Calculations on Si at the Σ5 (310)[001] symmetric tilt grain boundary in fcc Ir (1.07 solute atoms per nm²) with r²SCAN (remark: this method missed its lab check) yield a segregation energy at the most favorable segregation site, referenced to the lowest-energy bulk Ir site (negative means segregation is favorable) of -0.91 eV.